Calculated properties

a slab model of the antipolar orthorhombic Pbca Hf₀.₅Zr₀.₅O₂ (011) surface (free-standing, 8 cation layers) (indexing cell: 10.0 × 5.2 × 5.1 Å, cation order: alternating Hf/Zr planes, H₂O coverage: 3 per 73 Å² cell on each face) was studied in r2SCAN+rVV10 (remark: not checked against measurements; sensitive to the arrangement of H), where its deviation of the cation interplanar spacing d_1,2 from its bulk value (planes indexed from the higher-vacuum-level surface) equals -4.2 %, its deviation of the cation interplanar spacing d_2,3 from its bulk value (planes indexed from the higher-vacuum-level surface) equals 2.4 %, its deviation of the cation interplanar spacing d_3,4 from its bulk value (planes indexed from the higher-vacuum-level surface) equals -0.9 %, its deviation of the cation interplanar spacing d_4,5 from its bulk value (planes indexed from the higher-vacuum-level surface) equals 0.7 %, its deviation of the cation interplanar spacing d_5,6 from its bulk value (planes indexed from the higher-vacuum-level surface) equals -0.8 % and its deviation of the cation interplanar spacing d_6,7 from its bulk value (planes indexed from the higher-vacuum-level surface) equals 2.1 %. a free-standing wurtzite (P6_3mc) ZnO(0001) slab with 6 cation layers (2×2 supercell, 4 Cl⁻ adsorbed on the positive surface and as many H⁺ on the negative surface per 36 Å² cell) was studied in r2SCAN+rVV10 (remark: not checked against measurements), where its expansion (+) or contraction (−) of the 1–2 cation layer spacing relative to bulk (numbering starts at the face the polarization points toward) equals 1.2 %, its expansion (+) or contraction (−) of the 2–3 cation layer spacing relative to bulk (numbering starts at the face the polarization points toward) equals 0.2 %, its expansion (+) or contraction (−) of the 3–4 cation layer spacing relative to bulk (numbering starts at the face the polarization points toward) equals 0.3 %, its expansion (+) or contraction (−) of the 4–5 cation layer spacing relative to bulk (numbering starts at the face the polarization points toward) equals 0.3 % and its expansion (+) or contraction (−) of the 5–6 cation layer spacing relative to bulk (numbering starts at the face the polarization points toward) equals 0.1 %.